Simulation summary

HSE predicts that germanium-site palladium in rutile GeO₂ in P4₂/mnm, no. 136 (ground-state configuration in each charge state) (remark: not checked against measurements) has a V_rel (q = 0) of 3.4 Å3, a strain derivative of the formation energy in charge state 0 under tensile biaxial strain in the (001) plane of -29 meV/% and a ∂E_form/∂ε for [100] uniaxial loading with free lateral relaxation, tensile strain positive, charge 0 of -8 meV/%.

r²SCAN predicts that zirconium-site germanium complexed with zirconium-site germanium in monoclinic ZrO₂ in P2₁/c, no. 14 (ground-state configuration in each charge state) (remark: not checked against measurements) has a V_rel (q = 0) of -3.6 Å3, a strain derivative of the formation energy in charge state 0 under tensile biaxial strain in the (001) plane of 327 meV/% and a ∂E_form/∂ε for [100] uniaxial loading with free lateral relaxation, tensile strain positive, charge 0 of 41 meV/%.

DD-r²SCAN predicts that zinc-site silver complexed with zinc-site indium in wurtzite ZnO (ground-state configuration in each charge state) (remark: not checked against measurements) has a V_rel (q = 0) of 14.4 Å3, a strain derivative of the formation energy in charge state 0 under tensile biaxial strain in the (001) plane of -163 meV/%, a rate of change of the formation energy with uniaxial-stress tensile strain along [100], q = 0, lowest value over orientations of -46 meV/% and a strain derivative of the defect formation energy for uniaxial stress along [100] (tensile strain positive), charge state 0, maximum over defect orientations of -44 meV/%.

r²SCAN gives indium-site ruthenium in ZB InP (ground-state configuration in each charge state) (remark: the spin is unsure) a defect relaxation volume in charge state -1 at EF = E_VBM of -15.7 Å3, a relaxation volume for q = -1, EF at the CBM of -29.4 Å3, a rate of change of the formation energy with equibiaxial tensile strain in (001), charge -1, Fermi level at the top of the valence band of 61 meV/%, a dE_f/dε for uniaxial stress ∥ [110] (ε > 0 in tension, q = -1, EF = E_VBM, min. over orientations) of 11 meV/% and a maximum strain derivative of the defect formation energy over orientations, uniaxial tension along [110], charge state -1, Fermi level at the VBM of 49 meV/%.